Calculated properties

We ran r²SCAN on an In atom (bonded to 5 O; 3.50 Å from the defect) at interstitial H (charge -1; as H on metal; nearest metals Ga at 1.8 Å, Zn at 1.8 Å, Zn at 2.0 Å, Ga at 2.7 Å and In at 3.5 Å) in amorphous InGaZnO4 (cooled at 270 K/ps) (remark: such values missed their lab check, which had only other elements; a learned potential made the glass; usually not the lowest form at this charge) and found that its ¹¹⁵In C_Q is 153 MHz and its η (EFG) is 0.56.